Calculated properties

Q: What does PET-OMat-S (machine-learned potential) give for Li<sub>2</sub>ZnVO<sub>4</sub> [#187]?
A: The lowest optical phonon frequency at Γ (imaginary shown as negative) is 61.94 cm⁻¹.